DFT results

(1 0 0)-oriented orthorhombic ZnAgPS₄ surface (space group Pna2₁, no. 33), top layer 2 S, then Zn
functional: DFT-r2SCAN
azimuthally averaged tensile surface stress: 0.2 N/m

(1 1 1)-oriented B2 FeV surface, top layer half a layer of V, then Fe
functional: DFT-r2SCAN
azimuthally averaged tensile surface stress: 0.7 N/m

(1 1 0)-oriented cubic intermetallic ScRhZn₄ surface (space group F-43m, no. 216), top layer half a layer of Zn, then ScRhZn₂
functional: DFT-r2SCAN
azimuthally averaged tensile surface stress: 1.5 N/m

infinite-layer SrCuO2 (space group P4/mmm), (001) surface, ending in half a plane of Sr over CuO2
functional: DFT-r2SCAN
azimuthally averaged tensile surface stress: -0.1 N/m

La2HfSe5 (space group Pnma), (100) surface, ending in HfSe over 2 Se
functional: DFT-r2SCAN
azimuthally averaged tensile surface stress: -0.6 N/m

(1 0 0)-oriented monoclinic SrFeAs₂O₈ surface (space group C2/m, no. 12), top layer O, then O and As
functional: r²SCAN+U
azimuthally averaged tensile surface stress: 0.7 N/m

monoclinic barium tungsten sulfide (BaWS₄) (space group P2₁/c, no. 14), (0 1 0) surface, top layer S, then S and S
functional: r²SCAN+rVV10
azimuthally averaged tensile surface stress: 0.6 N/m

orthorhombic copper tin fluoride (Cu₃SnF₈) (space group C222, no. 21), (0 0 1) surface, top layer half a layer of CuF₂, then Cu
functional: DFT-r2SCAN
azimuthally averaged tensile surface stress: 0.4 N/m

triclinic silver titanium fluoride (AgTiF₆) (space group P-1, no. 2), (0 1 -1) surface, top layer F, then 2 F
functional: DFT-r2SCAN
azimuthally averaged tensile surface stress: 0.1 N/m

(10-10)-oriented hexagonal Zr surface (space group P6₃/mmc, no. 194), top layer half a layer of Zr, then Zr
functional: DFT-r2SCAN
azimuthally averaged tensile surface stress: 1.7 N/m

Ag2GeO3 (space group P212121), (010) surface, ending in O over O and AgGe
functional: DFT-r2SCAN
azimuthally averaged tensile surface stress: 0.3 N/m

Ti3O (space group P-31c), (10-10) surface, ending in Ti4O over Ti4O2
functional: DFT-r2SCAN
azimuthally averaged tensile surface stress: 2.2 N/m